Simulation summary

O vacancy near the a-Al₂O₃/monolayer-WSe₂ interface, 1.7 Å deep in the a-Al₂O₃ layer measured from interface 1, bonded to 3 Al by HISS (remark: one site in one model; shallow levels aren't counted; a lower structure may be missing) → stable charge state with the Fermi level at the VBM of monolayer WSe₂ 2 e, equilibrium charge state (E_F at the 1L-WSe₂ CBM) 0.00 e